First-principles data

Formula & System & Theory & Remark & log10 of the equilibrium fractional coverage by the intact molecule at 250 °C, ignoring reactions \\
\hline
amorphous HfO$_{2}$ with 6.7 OH/nm² & HfCl4 adsorbed on a full inhibitor layer of HCOOH (bound by HCOOH + OH* → CHO2* + H2O; 6.7 per nm²), 1.19 nm² cell, gas at 10 Pa & transition-state theory on ωB97M-V//r2SCAN+rVV10 & not checked against measurements; one patch of a glass that a learned potential made; with estimated vibrations & -2.5 \\